r²SCAN+rVV10 predicts that the reaction WCl5 → WCl4* + Cl* (dissociative adsorption) on bare α-Al2O3(0001) (1.37 nm² cell) has a final-state W–O bond length (new bond) of 1.99 Å and a final-state Cl–Al bond length (new bond) of 2.14 Å.